* LaPtIn [P-62m]: r2SCAN net magnetization 0.00 μB/atom
* Pa3Sb4 [#220]: PBE net magnetization 0.34 μB/atom
* RaCuSi [#198]: r2SCAN net magnetization 0.00 μB/atom
* PrFeSi2 [P21/m]: r2SCAN (remark: 4f moments left out) net magnetization 0.00 μB/atom
* BaIrSi3 [#107]: PBE net magnetization 0.00 μB/atom
* AcRuSi [#129]: r2SCAN net magnetization 0.00 μB/atom
* KLa3P2Te2 [#166]: r2SCAN+rVV10 net magnetization 0.00 μB/atom
* LaMgGeSb [#129]: r2SCAN+rVV10 net magnetization 0.00 μB/atom
* ordered Sr0.5Ca0.5O [#166]: r2SCAN net magnetization 0.00 μB/atom
* Cu2Si2S5 [#5]: r2SCAN+rVV10 net magnetization 0.00 μB/atom
* wurtzite-kesterite Cu2ZnGeO4: HSE06+D3 net magnetization 0.00 μB/atom
* Sc2Au [#62]: r2SCAN net magnetization 0.00 μB/atom
* TlLaF4 [#123]: r2SCAN net magnetization 0.00 μB/atom
* cubic Laves phase ZrMo2: PBE net magnetization 0.00 μB/atom
* K-struvite (KMgPO4·6H2O): r2SCAN net magnetization 0.00 μB/atom
* EuGa2H2 [#164]: r2SCAN net magnetization 1.40 μB/atom
* NaLi2YH6 [#225]: PBE net magnetization 0.00 μB/atom
* PrZn3P3 [#194]: r2SCAN (remark: 4f moments left out) net magnetization 0.00 μB/atom
* NdRhSn3 [#107]: r2SCAN (remark: 4f moments left out) net magnetization 0.00 μB/atom
* BaCo2GeSi [I4mm]: r2SCAN net magnetization 0.00 μB/atom
* MgScAlO4 [#10]: r2SCAN+rVV10 net magnetization 0.00 μB/atom
* La2Ni3 [#64]: r2SCAN net magnetization 0.00 μB/atom
* ordered Cd0.75Zn0.25 [#194]: r2SCAN net magnetization 0.00 μB/atom
* ZrV2Ga4 [I4/mmm]: r2SCAN net magnetization 0.00 μB/atom